Simulation summary

| compound | case | method | remark | reaction threshold energy from thermochemistry at 0 K [eV] |
|---|---|---|---|---|
| dissociation of an isolated Ru(O)H2 molecule into RuH2 and O⁻ upon capture of a free electron | - | B2GP-PLYP-D3(BJ)//ωB97X-D3(BJ) | not checked against measurements | 3.93 |
| the gas-phase dissociative electron attachment e⁻ + SiH(OMe) → SiH + OCH3⁻ | - | r2SCAN-D4//ωB97X-D3(BJ) | not checked against measurements | 3.01 |
| dissociative ionization of gaseous Sn(SiH3)2 by electron impact to give Sn(SiH3) + SiH3⁺ + 2 e⁻ | - | B2GP-PLYP-D3(BJ)//ωB97X-D3(BJ) | not checked against measurements | 10.25 |
| gas-phase dissociative electron attachment e⁻ + SnCp → Sn + Cp⁻ | - | PBE0-D3(BJ)//ωB97X-D3(BJ) | not checked against measurements; an atom's spin-orbit lowering may be too small | 0.67 |
| gas-phase ion-pair formation e⁻ + ZrCl3(OtBu) → ZrCl3⁻ + OtBu⁺ (rearranged) + e⁻ | - | B2GP-PLYP-D3(BJ)//ωB97X-D3(BJ) | not checked against measurements; a ground state's spin is unsure; spin-contaminated | 9.85 |
| gas-phase dissociative electron attachment e⁻ + SiCpF → SiCp + F⁻ | - | CCSD(T)//ωB97X-D3(BJ) | not checked against measurements | 2.97 |
| gas-phase dissociative electron attachment e⁻ + HfH(iPr)3 → HfH(iPr)2 + iPr⁻ | - | PBE0-D3(BJ)//ωB97X-D3(BJ) | not checked against measurements | 3.49 |
| gas-phase ion-pair formation e⁻ + BeMe → Be⁺ + CH3⁻ + e⁻ | - | CCSD(T)//ωB97X-D3(BJ) | not checked against measurements | 11.31 |
| gas-phase dissociative ionization e⁻ + TaF5(NCMe) → TaF4(NCMe)⁺ + F + 2 e⁻ | NCMe: acetonitrile | B2GP-PLYP-D3(BJ)//ωB97X-D3(BJ) | not checked against measurements | 12.29 |
| gas-phase dissociative ionization e⁻ + MoO(OEt) → MoO + OEt⁺ (rearranged) + 2 e⁻ | - | PBE0-D3(BJ)//ωB97X-D3(BJ) | not checked against measurements | 10.73 |
| electron-impact cracking of CoCl2(NH3) gas to CoCl(NH3)⁺ + Cl + 2e⁻ | - | ωB97M-V//ωB97X-D3(BJ) | not checked against measurements | 11.05 |
| gas-phase electron-impact dissociative ionization SiI4 + e⁻ → I⁺ + SiI3 + 2e⁻ | - | PBE0-D3(BJ)//ωB97X-D3(BJ) | not checked against measurements | 13.14 |
| the gas-phase dissociative electron attachment e⁻ + AgCl(NH3) → AgCl⁻ + NH3 | - | r2SCAN-D4//ωB97X-D3(BJ) | not checked against measurements | -0.30 |
| gas-phase ion-pair formation e⁻ + Co(MeCp) → Co⁺ + MeCp⁻ + e⁻ | - | CCSD(T)//ωB97X-D3(BJ) | not checked against measurements | 9.07 |
| dissociation of an isolated CClBrI2 molecule into CClBrI and I⁻ upon capture of a free electron | - | B2GP-PLYP-D3(BJ)//ωB97X-D3(BJ) | not checked against measurements | -1.26 |
| gas-phase dissociative ionization e⁻ + AlMe2(NCO) → AlMe(NCO) + CH3⁺ + 2 e⁻ | - | CCSD(T)//ωB97X-D3(BJ) | not checked against measurements | 13.39 |